First-principles data

When a CuTbGe(11-20) slab [#186] (film thickness 4.2 Å) is calculated with PBEsol, the mean density of states in a window of roughly ±0.2 eV centred on EF is 2.764 states/eV per atom, the spin polarisation in the vicinity of the Fermi level is -93.23 % and the maximum spin magnetic moment on a single atom is 5.824 μ_B.
We ran HISS on a (11-20)-oriented slab of AlAg5 (parent-cubic {110} orientation, with a thickness of about 9 Å) and found that its mean density of states in a window of roughly ±0.2 eV centred on EF is 0.320 states/eV per atom.
We ran r2SCAN on a Fe4Mo(101) slab [#139] (film thickness 8.4 Å) (remark: doubtful) and found that its mean density of states in a window of roughly ±0.2 eV centred on EF is 0.745 states/eV per atom, its spin polarisation in the vicinity of the Fermi level is -18.12 % and its maximum spin magnetic moment on a single atom is 3.129 μ_B.
We ran r2SCAN+rVV10 on the (11-20) surface of LaZnSi [P63/mmc] (6.3 Å film) and found that its mean density of states in a window of roughly ±0.2 eV centred on EF is 0.566 states/eV per atom.
We ran r2SCAN on a (0001)-oriented slab of In3Rh2 (approximately 11 Å thick, with Cd on the outermost In sites) and found that its mean density of states in a window of roughly ±0.2 eV centred on EF is 0.574 states/eV per atom.
When the (10-10) surface of La3NiSn [P63/mmc] (6.4 Å film) is calculated with HISS (remark: doubtful), the mean density of states in a window of roughly ±0.2 eV centred on EF is 0.903 states/eV per atom.
We ran r2SCAN on the (11-20) surface of Ti2Cr2CN3 [R-3m] (4.4 Å film) and found that its mean density of states in a window of roughly ±0.2 eV centred on EF is 0.440 states/eV per atom, its spin polarisation in the vicinity of the Fermi level is 31.00 % and its maximum spin magnetic moment on a single atom is 1.780 μ_B.
When a NiRb3O2(100) slab [#136] (film thickness 9.3 Å) is calculated with r2SCAN, the mean density of states in a window of roughly ±0.2 eV centred on EF is 0.465 states/eV per atom and the maximum spin magnetic moment on a single atom is 0.979 μ_B.